| Compound | Space group | System | Theory | Remark | Result |
|---|---|---|---|---|---|
| (010) CuP4 surface | #14 | 4.8 Å film | MACE-MPA-0 (machine-learned potential) | - | surface energy 0.6 J/m^2 |
| K2PbHfSe4 | #10 | - | DFT (r2SCAN) | - | cell parameter a 7.462 Å; b-axis length 4.111 Å; unit-cell parameter c 7.870 Å |
| YLuSb2O8 | #5 | - | mBJ | - | harmonic mean of the directional hole effective masses 3.640 m_0 |
| CuInAl4O8 | #216 | neutral Cu antisite on the In site (Cu_In), 56-atom cell | r2SCAN+rVV10 | - | net spin magnetic moment per cell 2 μB; maximum local spin moment 0.374 μB |
| (11-20) MgCdTe2 surface | #160 | 9.2 Å film | DFT (PBEsol) | - | surface energy 0.3 J/m^2 |
| (11-20) CsSnSbBr6 surface | #149 | 7.4 Å film | vdW-DF-cx | - | electron affinity 3.6 eV |
| CoFe2Se4 | C2/m | (010) surface, 6.9 Å film | SevenNet-l3i5 (machine-learned potential) | - | surface energy 0.5 J/m^2 |
| (11-20) Ga3Al2P4Sb surface | #160 | 5.9 Å film | hybrid DFT (HSE06) | - | surface energy 0.8 J/m^2 |
| (110) Heusler TiPd2Al surface | - | 19.7 Å film | DFT (r2SCAN) | - | D(E) averaged from about 0.2 eV below to about 0.2 eV above E_F 0.696 states/eV per atom |
| Ba2Sr3Nb4O15 | #156 | - | DFT (PBEsol) | doubtful: the cell and its end members may not have kept one structure | ΔH_mix relative to Ba5Nb4O15 (P-3m1) and Sr5Nb4O15 (P-3m1) 2.904 meV atom⁻¹ |
| Cs2AlH3F2 | Amm2 | - | DFT (LDA) | - | bulk modulus B_0 29 GPa |
| Y2GeCl2 | R-3m | sheet, 3 layers | HSE12s | - | calculated E_gap 0.5 eV |
| (110) AuAsTe surface | #62 | 8.5 Å film | DFT (r2SCAN) | - | D(E) averaged from about 0.2 eV below to about 0.2 eV above E_F 0.419 states/eV per atom |
| La2Pt4Ga3Al | P-4m2 | neutral Pt-on-Ga antisite (4-fold site), 30-atom cell, from the pure elements | r2SCAN+rVV10 | - | defect formation energy 0.6 eV |
| (10-10) MgZrSe2 surface | #194 | 9.6 Å film | SG4 | - | work function Φ 3.7 eV |
| (110) K2LiInAs2 surface | #64 | 9.9 Å film | hybrid DFT (HSE06) | - | surface energy 0.5 J/m^2 |
| VAu5 | #10 | - | DFT (PBEsol) | - | D(E) averaged from about 0.4 eV below to about 0.4 eV above E_F 0.783 states/eV per atom; near-E_F spin polarization 45.69 %; G_H 35.37 GPa; VRH-averaged elastic modulus E 99.06 GPa; maximum local spin moment 2.239 μB; ν_VRH 0.400 |
| (001) Ag8Al surface | #139 | 8.1 Å film | DFT (r2SCAN) | - | calculated E_gap 0.0 eV |
| Sr2Pt2InSn3 | Cm | - | MGGAC | - | D(E) averaged from about 0.2 eV below to about 0.2 eV above E_F 0.355 states/eV per atom |
| (001) CoGa2Al6 surface | #71 | 6.2 Å film | DFT (PBEsol) | - | D(E) averaged from about 0.2 eV below to about 0.2 eV above E_F 0.437 states/eV per atom |
| LiNbO3-type ZnGeO3 | #161 | substitutional Co on the Zn site (Co_Zn), 1 in 8 | hybrid DFT (HSE06) | doubtful: it includes the strain energy of another functional's geometry | ΔE_sub -0.1 eV |
| SrCa3Zn4O8 | #6 | - | DFT (PBEsol) | - | conduction-band effective mass 0.33 m_0 |
| Zr2Al3 | - | (110)-oriented film, about 9 Å thick ({210} on the underlying cubic axes) | DFT (PBEsol) | - | D(E) averaged from about 0.2 eV below to about 0.2 eV above E_F 0.792 states/eV per atom |
| Hf2N2O | #11 | - | hybrid DFT (HSE06) | - | separation of the closest pair of atoms 1.992 Å |